According to DFT-PBEsol, Be (P63/mmc) has a lowest Γ-point phonon frequency excluding acoustic modes (imaginary reported as negative) of 473.3 cm^-1.
According to DFT-PBEsol, a sheet of GaTe (+0.75% biaxial strain in its plane) has a lowest Γ-point phonon frequency excluding acoustic modes (imaginary reported as negative) of 43.12 cm^-1.
At the DFT-PBE level, Li2CdSiS4 (I-4) (-2% uniaxial strain along [001]) shows a lowest Γ-point phonon frequency excluding acoustic modes (imaginary reported as negative) of 87.89 cm^-1 and a relative permittivity εr (electronic contribution, averaged over directions) of 4.625.
According to DFT-PBE, trigonal YSc₂N₃ (No. 164) (under uniaxial strain of +2% in the [0001] direction) has a lowest Γ-point phonon frequency excluding acoustic modes (imaginary reported as negative) of 136.2 cm^-1.
At the GFN1-xTB (tight binding) level, In2GaAl2P5 (Cm) shows a lowest Γ-point phonon frequency excluding acoustic modes (imaginary reported as negative) of 56.42 cm^-1.
According to GFN1-xTB (tight binding), trigonal AuCu₅Br₆ (No. 156) has a lowest Γ-point phonon frequency excluding acoustic modes (imaginary reported as negative) of 14.27 cm^-1.
At the DFT-PBEsol level, niccolite (nickel monoarsenide) (+1% isotropic strain within the (101̄0) plane) shows a lowest Γ-point phonon frequency excluding acoustic modes (imaginary reported as negative) of 111.8 cm^-1.
At the PET-MAD-S 1.6 (machine-learned potential) level, trigonal ZrTaNb₄N₆ (No. 156) shows a lowest Γ-point phonon frequency excluding acoustic modes (imaginary reported as negative) of 76.56 cm^-1.
According to DFT-PBEsol, w-boron nitride (No. 186) (under uniaxial strain of +1% in the [0001] direction) has a lowest Γ-point phonon frequency excluding acoustic modes (imaginary reported as negative) of 467.4 cm^-1 and a relative permittivity εr (electronic contribution, averaged over directions) of 4.650. In the lab, unstrained BN (cubic, F-43m) shows an electronic permittivity of 4.5 (300 K).
At the PET-OMat-S (machine-learned potential) level, Mg3ZnO4 (C2/m) (+1% biaxial strain in the (001) plane) shows a lowest Γ-point phonon frequency excluding acoustic modes (imaginary reported as negative) of 132.2 cm^-1.
According to PET-MAD-S 1.6 (machine-learned potential), MgZnO2 (Pmn21) (-0.8% uniaxial strain along [001]) has a lowest Γ-point phonon frequency excluding acoustic modes (imaginary reported as negative) of 78.46 cm^-1.
At the DFT-PBEsol level, monoclinic In₂GaAlSb₄ (No. 8) shows a lowest Γ-point phonon frequency excluding acoustic modes (imaginary reported as negative) of 34.36 cm^-1.
According to DFT-PBEsol, fluorite-type lutetium dihydride (+1% isotropic strain within the (111) plane) has a lowest Γ-point phonon frequency excluding acoustic modes (imaginary reported as negative) of 969.3 cm^-1.
According to rigid-ion Morse (force field), tetragonal Ti₂Sn₃O₁₀ (No. 136) has a lowest Γ-point phonon frequency excluding acoustic modes (imaginary reported as negative) of 91.20 cm^-1.
According to SevenNet-l3i5 (machine-learned potential), CaF2-type cobalt disilicide ((001) biaxial strain, ε∥ = +2%, ε⊥ = 0) has a lowest Γ-point phonon frequency excluding acoustic modes (imaginary reported as negative) of 245.6 cm^-1.
At the PBE+D3 level, trigonal InBNP (No. 156) shows a lowest Γ-point phonon frequency excluding acoustic modes (imaginary reported as negative) of 130.8 cm^-1.
At the SevenNet-l3i5+D3(BJ) (machine-learned potential) level, monoclinic Sc₂GaAlSe₆ (No. 8) shows a lowest Γ-point phonon frequency excluding acoustic modes (imaginary reported as negative) of 43.15 cm^-1.
At the DFT (LDA) level, SiGe7 (P3m1) (-4.5% uniaxial strain along [0001], other dimensions held) shows a lowest Γ-point phonon frequency excluding acoustic modes (imaginary reported as negative) of 43.43 cm^-1.
At the DFT-PBEsol level, rhombohedral NaBiZr₂O₆ (No. 146) (+2% isotropic strain within the (101̄0) plane) shows a lowest Γ-point phonon frequency excluding acoustic modes (imaginary reported as negative) of 102.5 cm^-1, a relative permittivity εr (electronic contribution, averaged over directions) of 5.189 and a directionally averaged long-wavelength refractive index of 2.278.
According to MACE-MPA-0 (machine-learned potential), tetragonal BaCoFeAs₂ (No. 119) has a lowest Γ-point phonon frequency excluding acoustic modes (imaginary reported as negative) of 97.22 cm^-1.
At the SevenNet-0 (machine-learned potential) level, tetragonal Zn₃BN₃ (No. 123) shows a lowest Γ-point phonon frequency excluding acoustic modes (imaginary reported as negative) of 69.87 cm^-1.
According to DFT-PBE, Pb2ZrHfO6 (R3m) has a lowest Γ-point phonon frequency excluding acoustic modes (imaginary reported as negative) of -64.03 cm^-1, a relative permittivity εr (electronic contribution, averaged over directions) of 5.820, a directionally averaged long-wavelength refractive index of 2.413 and a Δn (ne − no) of -0.054.
At the DFT-PBE level, wurtzite aluminium nitride (No. 186) (in the WN lattice) shows a lowest Γ-point phonon frequency excluding acoustic modes (imaginary reported as negative) of 106.5 cm^-1.
According to Tersoff (force field), ZB gallium(III) arsenide (-1.6% isotropic strain within the (001) plane) has a lowest Γ-point phonon frequency excluding acoustic modes (imaginary reported as negative) of 356.2 cm^-1.